## Sb2Se2Te (R3m), sheet, 3 layers
PET-OMAD-S+D3(BJ) (machine-learned potential) results
cleavage energy E$_{cl}$: 0.74 J m-2